Calculated properties

When a Zn atom (bonded to 5 O at 1.90 to 2.36 Å) in amorphous InGaZnO4 of low density (5.53 g/cm³) (defect-free, quenched sample 5) is calculated with LAK on r2SCAN geometries (remark: such values missed their lab check; a learned potential made the glass), the C_Q(⁶⁷Zn) is 19.8 MHz.
When the exit-channel complex of the gas-phase WBr₅ + SiH₃ → WBr₄ + SiH₃Br abstraction (triplet spin state) is calculated with PW6B95-D3(BJ)//ωB97X-D3(BJ) (remark: not checked against measurements; strong spin-orbit coupling is left out), the ΔH(298 K) relative to separated reactants is -221.8 kJ mol⁻¹.
When tetrakis(dimethylamido)hafnium adsorbed on a full inhibitor layer of 3-hexyne (bound by hexyne → C6H9* + ½ H2; 3.3 per nm²) on bare Mo(110) (1.54 nm² cell) is calculated with transition-state theory on optB88-vdW//r2SCAN+rVV10 (remark: not checked against measurements; with estimated vibrations), the Arrhenius parameter Ea of molecular desorption at 250 °C is 0.80 eV, the log10 of the rate coefficient for molecular desorption in s⁻¹ at 150 °C is 9.5, the log10 of the rate coefficient for molecular desorption in s⁻¹ at 250 °C is 11.4 and the log10 of the rate coefficient for molecular desorption in s⁻¹ at 350 °C is 12.6.
We ran r2SCAN+rVV10 on a free-standing α-Al₂O₃(0001) thin film (corundum, R3̄c, 8 cation layers) (Miller indices referred to a 4.8 × 4.8 × 13.0 Å cell, clean surface) (remark: the same calculation in HSE06 missed its lab check; the k-mesh can miss a band edge) and found that its ionization energy from the bulk VBM averaged over both surfaces is 6.78 eV.
When HfCl₄ adsorbate on a hydroxylated monoclinic HfO₂(1̄11) surface with terminal and bridging OH coverages of 2.3 and 2.3 per nm², respectively (coverage 0.76 per nm², reacted: split into HfCl3 (on Hf and O) and Cl (on Hf), 1 Hf-Cl bond opened) is calculated with rev-vdW-DF2//r2SCAN+rVV10 (remark: not checked against measurements; other products may be lower), the adsorption energy of the reacted state relative to the gas-phase molecule (negative if exothermic) is -2.60 eV.
When an ordered monolayer of the thiol C11H24S (R-SH → RS* + ½ H2, R = undecyl) on bare Ru(0001) (5.29 molecules per nm², 1 per cell) is calculated with BEEF-vdW on rev-vdW-DF2 geometries (remark: this kind of calculation missed its lab check; such changes were mostly too negative), the overlayer-induced change in work function ΔW is -2.27 eV.
When Zn on Si's site in α-quartz SiO2 (P3221) (charge -2) is calculated with r²SCAN (remark: such values missed their lab check), the initial-state chemical shift of the O 1s binding energy with respect to the defect-free host, averaged over 4 atoms located 1.9 Å from the center of the defect is -3.75 eV, the initial-state O 1s core-level binding energy shift relative to the pristine crystal, averaged over 4 atoms at 3.5 Å from the defect center (lower value of 2 inequivalent site types at that distance) is -1.75 eV, the O 1s BE shift vs. defect-free bulk in the initial-state approximation (single atom 3.5 Å from the defect centre, higher-valued of 2 environments at this distance) is -1.49 eV, the initial-state O 1s BE shift vs. pristine bulk (one atom, 3.6 Å from defect center) is -1.46 eV and the initial-state O 1s BE shift vs. pristine bulk (one atom, 4.0 Å from defect center) is -1.35 eV.
When Si_In + H near the interface of amorphous HfO₂ on amorphous In₃GaZn₂O₈ (3.3 Å from interface 1 on the amorphous In₃GaZn₂O₈ side) is calculated with HSE06 (remark: one site in one model), the net magnetic moment (spin only) in charge state +2 is 0.00 μ_B.
When I-doped Rh(100) (one substitutional dopant, site 1.8 Å below the surface) is calculated with r2SCAN+rVV10 on rescaled rev-vdW-DF2 geometries (remark: the same calculation in rev-vdW-DF2 missed its lab check on pure metals; metastable, as the impurity lies over 1 eV lower away from the site), the I_Rh defect formation energy with chemical potentials fixed by gas-phase HI minus ½ H₂ for I and the elemental solid for Rh is 2.06 eV and the energy of the impurity at this site relative to the same kind of site 3.7 Å deep (negative means more stable here) is -0.38 eV.
We ran DD-PBE0 on HSE06 geometries on Auᵢ in silicon (Si) (charge 0, spin 1/2, about Td symmetry, nucleus: Si with 4 Si at 2.35 to 2.44 Å and 1 Au at 2.77 Å, 2.77 Å from the atom with the most spin, mean of 6 alike) (remark: this charge is never the stable one; probably depends on the cell's size; the isotropic part lacks core polarization) and found that its ²⁹Si isotropic hyperfine coupling constant is -22.4 MHz and its anisotropic part b of the silicon-29 hyperfine interaction (where A∥ = a + 2b) is 0.19 MHz.
We ran RPBE//rev-vdW-DF2 on the reaction Cu(acac)2* → Cu(acac)* + acac* on Al-terminated θ-CuAl2(001) precovered with 1.1 acac per nm² (1.83 nm² cell, acac: acetylacetonate) (remark: it may split as it lands; the barrier may be far too high, as the path may not begin at the reactant's lowest pose; the surface itself rearranges) and found that its energy barrier for the surface reaction from the adsorbed initial state is 0.92 eV.
We ran PBE0-D3(BJ)//ωB97X-D3(BJ) on the gas-phase EI fragmentation pathway MoO(OH)₂ + e⁻ → [MoO(OH)]⁺ + OH + 2e⁻ (remark: not checked against measurements; a ground state's spin is unsure) and found that its 0 K thermochemical threshold energy is 12.26 eV.
When the etch step (*N)2(*NH)SiH + HF(g) + H2O(g) → (*N)2(*NH)SiF + H2(g) + H2O(g) (HF replacing H, with H2O as the proton's relay) on β-Si₃N₄(0001) surface with 6.0 NH₂ groups and 6.0 NH groups per nm² (periodic slab with a lateral area of 1.50 nm²) is calculated with r2SCAN+rVV10, the Si-F distance at the transition state (a bond that the reaction forms) is 2.11 Å, the O-H distance at the transition state (a bond that the reaction forms) is 1.06 Å, the H-H distance at the transition state (a bond that the reaction forms) is 0.89 Å, the fluorine–hydrogen separation in the transition state for the bond that breaks is 1.37 angstrom, the oxygen–hydrogen separation in the transition state for the bond that breaks is 1.37 angstrom and the silicon–hydrogen separation in the transition state for the bond that breaks is 1.64 angstrom.
We ran ωB97M-V//ωB97X-D3(BJ) on gaseous Ge(OH)(dmamp) (name: (1-dimethylamino-2-methyl-2-propoxo)(hydroxo)germanium) (remark: not checked against measurements; the ion is at best metastable; a dipole-bound anion wouldn't show in this basis) and found that its adiabatic electron affinity (AEA) for forming the rearranged anion is -0.35 eV.
We ran PBE0-D3(BJ)//ωB97X-D3(BJ) on the gas-phase ion-pair formation e⁻ + ReO2(NH2) → ReO(NH2)⁺ + O⁻ + e⁻ (remark: not checked against measurements) and found that its 0 K thermochemical threshold energy is 13.57 eV.
When cod adsorbed on Cu(111) (cod: 1,5-cyclooctadiene) is calculated with rev-vdW-DF2 (remark: this method missed its lab check on binding energies), the harmonic Gibbs free energy of adsorption at 10 Pa and 200 °C is 0.51 eV, the harmonic Gibbs free energy of adsorption at 10 Pa and 300 °C is 0.76 eV and the harmonic Gibbs free energy of adsorption at 10 Pa and 400 °C is 1.00 eV.